Q: What does DFT-r2SCAN give for orthorhombic Al1 Rh5 Zr2 in Pbam?
A: The formation enthalpy is -1.0 eV atom⁻¹.

Task: estimate the r2SCAN+rVV10 result for orthorhombic Al1 P3 Si1 in Pnma.
Answer: formation enthalpy -0.4 eV atom⁻¹

Task: estimate the DFT-r2SCAN result for rhombohedral Al1 La2 Pt6 in R-3m.
Answer: formation enthalpy -1.1 eV atom⁻¹

Task: estimate the DFT-r2SCAN result for monoclinic Ca7 O32 Sn16 Tc1 in Cm.
Answer: formation enthalpy -2.0 eV atom⁻¹

Task: estimate the r2SCAN+rVV10 result for CuV2Te4 in Pm.
Answer: formation enthalpy -0.4 eV atom⁻¹

Q: What does r2SCANh give for Bi7Si8BO28 in C2?
A: The formation enthalpy is -2.2 eV atom⁻¹.

Q: What does r2SCAN0 give for tetragonal Ag1 Ba23 O32 Sr8 in P4/mmm?
A: The formation enthalpy is -2.7 eV atom⁻¹.

Q: What does r2SCAN+rVV10 give for SmBr3 in Cmcm?
A: The formation enthalpy is -2.2 eV atom⁻¹.
Experiment gives it a formation enthalpy of -2.34 eV/atom (298 K).

Task: estimate the r2SCAN+rVV10 result for tetragonal Hg1 Sn1 Te4 Tl2 in I-42m.
Answer: formation enthalpy -0.3 eV atom⁻¹

Task: estimate the DFT-r2SCAN result for orthorhombic Ga1 Mn3 V2 in Cmmm.
Answer: formation enthalpy -0.3 eV atom⁻¹

Q: What does r2SCAN+rVV10 give for orthorhombic Cd1 Hg2 Se2 Te1 in Imm2?
A: The formation enthalpy is -0.3 eV atom⁻¹.

Task: estimate the DFT-r2SCAN result for YMg3V4O12 in P1.
Answer: formation enthalpy -2.9 eV atom⁻¹

Q: What does DFT-HSE06 give for monoclinic Rb2 S3 Si1 in C2/m?
A: The formation enthalpy is -1.2 eV atom⁻¹.

Q: What does r2SCAN+rVV10 give for monoclinic La1 O11 Ta3 Zr1 in C2?
A: The formation enthalpy is -3.4 eV atom⁻¹.

Q: What does r2SCAN+U give for triclinic O11 Si4 V2 in P-1?
A: The formation enthalpy is -2.9 eV atom⁻¹.

Q: What does DFT-r2SCAN give for cubic perovskite LaTiO3?
A: The formation enthalpy is -3.5 eV atom⁻¹.

Q: What does r2SCAN+rVV10 give for Sc3SbTe2 in C2/m?
A: The formation enthalpy is -1.3 eV atom⁻¹.

Q: What does r2SCAN+rVV10 give for hexagonal Sb3 Sn3 Zr10 in P-62m?
A: The formation enthalpy is -0.7 eV atom⁻¹.

Q: What does DFT-r2SCAN give for tetragonal Mo2 Na1 O8 Pr1 in I-4?
A: The formation enthalpy is -2.6 eV atom⁻¹.

Task: estimate the DFT-r2SCAN result for orthorhombic B3 V2 in Cmcm (without spin polarization).
Answer: formation enthalpy -0.8 eV atom⁻¹
In the lab, B3 V2 (Cmcm) shows a formation enthalpy of -345.18 kJ/mol (298 K).

Task: estimate the DFT-r2SCAN result for Fe3InSn2 in P6/mmm.
Answer: formation enthalpy 0.1 eV atom⁻¹

Task: estimate the DFT-r2SCAN result for B1 ZrC (without spin polarization).
Answer: formation enthalpy -1.0 eV atom⁻¹
As measured, ZrC (B1, Fm-3m) has a formation enthalpy of -196.6 kJ/mol (298 K).

Task: estimate the optB86b-vdW result for monoclinic Mn1 Sb1 Se4 in C2/m.
Answer: formation enthalpy -0.3 eV atom⁻¹

Task: estimate the r2SCANh result for Zn8Ti7GeN16 in P1.
Answer: formation enthalpy -1.0 eV atom⁻¹

Q: What does r2SCAN+rVV10 give for trigonal Nb4 O15 Sr5 in P-3c1?
A: The formation enthalpy is -3.3 eV atom⁻¹.

Q: What does DFT-r2SCAN give for orthorhombic Pd3 S1 in Cmcm?
A: The formation enthalpy is -0.3 eV atom⁻¹.

Q: What does r2SCAN+rVV10 give for SrPrCuSe3 in Pnma?
A: The formation enthalpy is -1.8 eV atom⁻¹.

Q: What does r2SCAN+rVV10 give for tetragonal As1 Ce5 Sb4 in I4/mmm?
A: The formation enthalpy is -1.4 eV atom⁻¹.

Task: estimate the DFT-r2SCAN result for Sc5GeSe5 in C2/m.
Answer: formation enthalpy -1.8 eV atom⁻¹

Task: estimate the r2SCAN+rVV10 result for monoclinic Al7 N8 Sc1 in Cm.
Answer: formation enthalpy -1.7 eV atom⁻¹

Q: What does r2SCAN+rVV10 give for monoclinic Ga1 I3 Li1 in P21/m?
A: The formation enthalpy is -0.9 eV atom⁻¹.

Task: estimate the DFT-r2SCAN result for beta-MgPd3 in Pm-3m.
Answer: formation enthalpy -0.5 eV atom⁻¹